Computed values

| Formula | Space group | Functional | Remark | Energy of mixing from Sc2BiO2 and In2BiO2 in the I4/mmm structure [meV/atom] |
|---|---|---|---|---|
| ScInBiO2 | I4mm | PBEsol | doubtful: the cell and its end members may not have kept one structure | 6.699 |